Formula & Symmetry & Functional & Electrons per atom (filled shells, Gd 5d) & Band centre from the Fermi level (filled shells, Gd 5d) [eV] & Electrons per atom (filled shells, Gd 4f) & Band centre from the Fermi level (filled shells, Gd 4f) [eV] & Electrons per atom (filled shells, Re 5d) & Band centre from the Fermi level (filled shells, Re 5d) [eV] \\
\hline
GdRe4Si2 & Pnnm & DFT-r2SCAN & 2.3 & -3.04 & 7.1 & -4.79 & 6.0 & -3.15 \\